With rev-vdW-DF2, we obtain for the band of the Si-O stretch of OH bonded to Si (mixed with the motion of the slab's own bonds; 2 modes per cell) at the reacting site before the step O-HfI3* + H2S → O-HfI2(SH)* + HI (earlier: HfI4 binds at O-H and loses I as HI) on α-cristobalite SiO2(101) with 4.9 single silanols per nm² (1.6 nm² cell) an avg. bond length (stretching bonds) of 1.629 Å.